Simulation summary

At the r²SCAN level, ZrTaFe2 [P4/mmm] shows a mean Bader atomic volume of zirconium of 14.2 Å³, a mean Bader atomic volume of tantalum of 15.0 Å³ and a mean Bader atomic volume of iron of 15.8 Å³. At the r²SCAN level, LaCuGa6 [P4/mmm] shows a mean Bader atomic volume of lanthanum of 22.9 Å³, a mean Bader atomic volume of copper of 14.8 Å³ and a mean Bader atomic volume of gallium of 18.4 Å³. According to r²SCAN, LaNi2Ga4 [Pnma] has a mean Bader atomic volume of lanthanum of 22.3 Å³, a mean Bader atomic volume of nickel of 15.4 Å³ and a mean Bader atomic volume of gallium of 16.3 Å³. According to r²SCAN, LiRh3Sn5 [Pbcm] has a mean Bader atomic volume of lithium of 3.4 Å³, a mean Bader atomic volume of rhodium of 19.8 Å³ and a mean Bader atomic volume of tin of 21.6 Å³.